Computed values

1. monoclinic Al2Si2TeSe (space group #10): r2SCAN+rVV10 (remark: doubtful) effective mass of electrons 0.75 m0
2. Mg3ScAlSiO8 (space group Cm): PBEsol effective mass of electrons 0.41 m0